With r²SCAN-D4/SMD//B3LYP-D4 with no outer waters, we obtain for the aqueous conversion of [AsCl2(OH)2]⁻ (seesaw, singlet) to [AsOCl2]⁻ (trigonal pyramidal, singlet) (equation balanced using liquid H2O) (remark: not checked against measurements) a standard Gibbs energy change at 25 °C of 14.0 kJ mol⁻¹. Calculations on the aqueous conversion of [As(C4H3O6)(OH)3]⁻ (octahedral, singlet, ligand bound by 2 alcohol O and 1 carboxyl O, protonated at carboxyl O) to [As(C4H4O6)(OH)4]⁻ (octahedral, singlet, ligand bound by 2 alcohol O, protonated at carboxyl O ×2) (balanced by liquid water; ligand, in any protonation state: L-tartrate) with LC-ωPBE-D3(BJ)/SMD//B3LYP-D4 with no outer waters (remark: not checked against measurements) yield a standard Gibbs energy change at 25 °C of 17.5 kJ mol⁻¹. With ωB97M-V/SMD//B3LYP-D4 with no outer waters, we obtain for the aqueous conversion of [Bi(C5H7O2)(H2O)6]²⁺ (square antiprismatic, singlet, ligand bound by 2 carbonyl O) to [Bi(C5H7O2)(H2O)3]²⁺ (square pyramidal, singlet, ligand bound by 2 carbonyl O) (balanced by liquid water; ligand, in any protonation state: acetylacetonate) (remark: not checked against measurements) a standard Gibbs energy change at 25 °C of -1.1 kJ mol⁻¹. With r²SCAN-D4/SMD//B3LYP-D4 with no outer waters, we obtain for the aqueous conversion of [In(C4H13N3)(H2O)3]³⁺ (distorted octahedral, singlet, ligand bound by 3 amine N) to [In(C4H14N3)(OH)(H2O)3]³⁺ (octahedral, singlet, ligand bound by 2 amine N, protonated at amine N) (balanced by liquid water; ligand, in any protonation state: diethylenetriamine) (remark: not checked against measurements) a standard Gibbs energy change at 25 °C of -2.6 kJ mol⁻¹.